First-principles data

HSE06 on r2SCAN geometries run on ruthenium interstitial in amorphous Ga2O3, q = +3, EF = Eg/2 above the VBM, average of the lowest-energy sites of all cells (remark: not checked against measurements; a learned potential made the glass) finished: dissolution energy with respect to a free Ru atom = -6.27 eV
r2SCAN meta-GGA run on complex of one oxygen vacancy and 2 hydrogen atoms near the a-Al2O3/a-In3GaZn2O8 interface, distance from interface 1 into the amorphous In3GaZn2O8: 2.6 Å (remark: one site in one model; the defect moves or rebonds away from this site; a lower structure may be missing; the passivant doesn't stay bonded at the defect; an unsure charge correction; not checked against measurements) finished: passivation reaction energy referenced to H2 molecules, with the Fermi level at mid-gap of amorphous In3GaZn2O8 (negative = exothermic) = -1.94 eV
HSE06-D3(BJ)//r2SCAN+rVV10 run on bare amorphous HfO2 surface, reaction Hf* + 2 Al(CH3)3(g) → [2 Al in Hf's place, with 2 CH3 adsorbed]* + Hf(CH3)4(g) at a top Hf atom (originally bonded to 5 O), 1.19 nm^2 surface supercell (remark: not checked against measurements; one patch of a glass that a learned potential made; the new atom lies far from the old one's site) finished: ΔE_rxn of the conversion = -1.28 eV
ωB97X-D3(BJ) run on the gas-phase abstraction Ni(dmap)2 + OH → Ni(CH3N(CH3)CH2CH(CH2)O)(dmap) + H2O, dmap: 1-dimethylamino-2-propoxide finished: first product's Hirshfeld charge on nickel = 0.17 e, O–H internuclear separation for the new bond in the second-listed product = 0.96 Å, Mayer bond order of the new O-H bond in the second product = 1.00, Hirshfeld charge at the O center of the second product = -0.33 e
LAK on r2SCAN geometries run on amorphous InGaZnO4 (cooled at 270 K/ps), metal with a share of the trapped electrons at interstitial H (charge -1; with two electrons trapped on metals) (remark: such values missed their lab check, which had only other elements; a learned potential made the glass; some sites may ionize in a larger cell; some sites aren't minima in HSE06; some sites include a lasting rearrangement of the glass; most sites are probably less stable than at charge +1) finished: mean absolute ¹¹⁵In NQCC (C_Q) for the 4 sites with 5 O in the first coordination shell = 249 MHz
PBEsol ΔSCF on r2SCAN geometries run on ordered Hf0.5Zr0.5O2 in Pc, Si_Hf–C_O center, polar orthorhombic phase, Hf and Zr in alternate (001) planes, charge -2, on the O site with 2 Hf at 2.13 to 2.25 Å and 2 Zr at 2.13 to 2.26 Å, atom: Zr with 6 O at 2.11 to 2.40 Å and 1 C at 2.17 Å, 2.2 Å from the defect (remark: such values missed their lab check, which had only other elements) finished: ΔBE(Zr 3d) vs. defect-free bulk = -1.24 eV
a collision-limit estimate on CCSD(T)//PBE0-D3(BJ) run on gas-phase reaction WF5(OEt) → WF5 + OEt (remark: not checked against measurements) finished: log10 of an upper bound on the high-pressure rate constant in s⁻¹ at 200 °C = -23.3, log10 of an upper bound on the high-pressure rate constant in s⁻¹ at 300 °C = -15.6, log10 of an upper bound on the high-pressure rate constant in s⁻¹ at 400 °C = -10.3
rev-vdW-DF2 run on adatom of oxygen on the (0001)-oriented ruthenium surface, 1.7 O/nm², most stable site finished: maximum host-atom displacement = 0.09 Å, E_strain(host) = 0.20 eV
DD-PBE0 run on interstitial O in non-crystalline In-Zn oxide of metal ratio In:Zn = 2:1, at a site where it rests at charge 0 as a peroxide ion, with O bonded to In at 2.22 Å, In at 2.25 Å, and O bonded to In at 2.22 Å, In at 2.31 Å, Zn at 2.40 Å, Fermi level at the conduction band minimum, against ½O2 (remark: a learned potential made the glass; not checked against measurements, and a related check on crystals missed; a single hole may be bound too weakly; one site in one model) finished: defect formation energy E^f[X^q] for q = -1 = 0.28 eV
r2SCAN meta-GGA run on Sb substituting for Si at the coincidence interface of Si-terminated CoSi2(111) with N-terminated WC-type TaN(0001), substituting on the most open Si site, one solute atom per 0.86 nm², matched at 7:12 surface cells, rotated by 10.9°, TaN strained by -2.2% and -2.2% (remark: not checked against measurements; an idealized interface, with no sites tried inside the TaN; a lower structure may exist; the clean interface may be only metastable) finished: solute segregation energy, referenced to a substitutional site in bulk CoSi2 (negative values favour segregation) = -0.73 eV
HSE06 hybrid DFT run on N on O's site in amorphous In-Ga-Zn oxide (In:Ga:Zn = 5:1:6) (remark: a learned potential made the glass; not checked against measurements, and a related check on crystals missed; a single hole may be bound too weakly) finished: standard deviation of the (+1/0) charge transition level over sites = 0.44 eV, standard deviation of the (0/-1) charge transition level over sites = 0.36 eV, RMS deviation of E(+1/0) − EV from its site average = 0.43 eV, RMS deviation of E(0/-1) − EV from its site average = 0.38 eV
r2SCAN-D4//ωB97X-D3(BJ) run on gas-phase dissociation InMe3(PH3) → InMe2(PH3) + CH3 (remark: not checked against measurements) finished: dissociation energy at 0 K = 2.46 eV
r2SCAN + Boltzmann transport with a constant mean free path run on thiospinel NiCo2S4, r²SCAN geometry (remark: not checked against measurements) finished: Δρ⊥/ρ0 (orbital, averaged over three axes, Bλ = 100 T·nm) = 2.4 %, Δρ⊥/ρ0 (orbital, averaged over three axes, Bλ = 1000 T·nm) = 46 %, longitudinal orbital MR (three-axis average, field × mean free path = 100 T nm) = 0.72 %, longitudinal orbital MR (three-axis average, field × mean free path = 1000 T nm) = 10 %
PBE0-D3(BJ)//ωB97X-D3(BJ) run on gas-phase ion-pair formation e⁻ + tmeda → CH2NMe2⁺ + CH2NMe2⁻ + e⁻, parent molecule: tetramethylethylenediamine (remark: not checked against measurements) finished: Eth (thermochemical, 0 K) = 8.90 eV
RPBE on rescaled r2SCAN geometries run on WSi2 in I4/mmm, unsupported 0.23-nm-thick nanosheet with (110) faces, made, 1 monolayer, 300 K, transport along [1-10] (remark: not checked against measurements) finished: ballistic conductance per unit width at E − EF = -0.2 eV = 4.69 G₀/nm, ballistic conductance per unit width at E − EF = -0.1 eV = 4.90 G₀/nm, ballistic conductance per unit width at E − EF = +0.1 eV = 4.77 G₀/nm, ballistic conductance per unit width at E − EF = +0.2 eV = 4.60 G₀/nm
DFT (PBEsol) run on polar orthorhombic (Pca21) Hf0.5Zr0.5O2 with La on 6.25% of the cation sites, compensating vacancies on 1.56% of the O sites and uncompensated vacancies on 3.12% of the O sites, stress-free, one quasi-random Hf15Zr15La2O61 cell (remark: not checked against measurements) finished: a-axis lattice parameter = 5.263 Å, unit-cell dimension along the b axis = 5.055 Å, unit-cell parameter c = 5.085 Å